According to r²SCAN+rVV10, the band of the antisymmetric C-H stretch of CH3 bonded to N (the higher in wavenumber of 2 such; 3 modes per cell) at the reacting site after the step O-SiMe3* + ZrCp(NMe2)3 → O-Zr(C5H5)(NMe2)2* + SiMe3(NMe2) (earlier: SiMe3(NMe2) binds at O-H and loses NMe2 as HNMe2) on α-cristobalite SiO2(101) with 4.9 single silanols per nm² (1.6 nm² cell) (remark: such values missed their lab check in r2SCAN+rVV10; the product may have lower forms) has a harmonic frequency ω of the band's lowest-frequency mode of 3080 cm-1 and a harmonic wavenumber of the highest mode in the band of 3107 cm-1.